Within r²SCAN, GaAlS<sub>3</sub> (space group Cc) is found to have a calculated energy gap of 3.28 eV.